Task: estimate the r2SCAN on r2SCAN+rVV10 geometries result for a C atom (bonded to 3 H and O; C-O 1.42 Å; one of 2 alike) of intact adsorbed Hf(OMe)4 on CH3-functionalized a-SiO2 with 4.1 Si-CH3 sites per nm² (surface coverage 0.69 nm⁻²) (remark: one small patch, and a learned potential made the glass).
Answer: Bader charge of C (ground state) 0.57 e, Bader charge of C (with the core hole, counting its charge) -0.56 e, adsorbate's gain of Bader electrons with the core hole (which overstates the charge transfer) 0.10 and range of the initial-state C 1s shifts over the like atoms (highest less lowest) 0.22 eV